With ωB97M-V//ωB97X-D3(BJ), we obtain for the gas-phase dissociation AsH(OH) → AsH + OH (remark: not checked against measurements) a 0 K bond dissociation energy of 3.27 eV.

Calculations on polar orthorhombic (Pca21) Hf0.5Zr0.5O2 with Sr on 6.25% of the cation sites and compensating vacancies on 3.12% of the O sites (stress-free, one quasi-random Hf15Zr15Sr2O62 cell, single domain, axis 1 the long one and 3 along the polarization as counted from fluorite) with r2SCAN+rVV10 (remark: not checked against measurements) yield an elastic modulus C44 of 87 GPa, an elastic modulus C55 of 78 GPa and an elastic modulus C66 of 105 GPa.

Calculations on V_O + H near the Al2O3/Si(001) interface (0.2 Å into the amorphous Al2O3 from interface 1, the upper (001) face of Si against Al2O3) with TASK (remark: one site in one model; a metastable level in HSE06; its depth differs with its charge; the same calculation in HSE06 missed its lab check) yield a (0/-1) charge transition level above the Si VBM of 0.52 eV.

Calculations on a 5-layer stack of BN in Ab Ca Bc Ab Ba stacking (sites lettered from the bottom, anions in capitals) with rev-vdW-DF2 (remark: not checked against measurements) yield a valence band edge referenced to the upper vacuum level of -6.040 eV and an energy of the conduction band bottom with the top-side vacuum level set to zero of -2.021 eV.

With scalar-relativistic Hartree-Fock, we obtain for an isolated neutral F–Ar atom pair (lowest electronic state found, classical scattering by the repulsive part of the potential, by centre-of-mass energy) (remark: not checked against measurements) a diffusion cross section at 100 eV of 2.18 Å², a diffusion cross section at 300 eV of 1.27 Å², a diffusion cross section at 1000 eV of 0.577 Å² and a diffusion cross section at 3000 eV of 0.229 Å².

With RPBE//rev-vdW-DF2, we obtain for Al/Ir-terminated IrAl(110) with adsorbed CH3CCHC(CH3)O (remark: the same calculation in rev-vdW-DF2 missed its lab check) a formation energy relative to CH4(g), H2O(g) and H2(g) of 5.95 eV.

Calculations on gaseous Pd(hfac)2 (name: bis(hexafluoroacetylacetonato)palladium) with binary-encounter-Bethe (BEB) theory on Hartree-Fock orbitals with an ωB97M-V threshold (remark: not checked against measurements; Hartree-Fock's electronic state may differ from DFT's) yield a total electron impact ionisation cross-section at 70 eV of 30.4 Å², a total electron impact ionisation cross-section at 100 eV of 32.9 Å², a total electron impact ionisation cross-section at 200 eV of 30.3 Å², a total electron impact ionisation cross-section at 500 eV of 20.0 Å² and a total electron impact ionisation cross-section at 1000 eV of 12.8 Å².

With PBE0-D3(BJ)//ωB97X-D3(BJ), we obtain for ion-pair production in the gas phase (e + MoCl5(OH) → MoCl4(OH)⁺ + Cl⁻ + e) (remark: not checked against measurements) a thermodynamic threshold (T = 0 K) of 6.75 eV.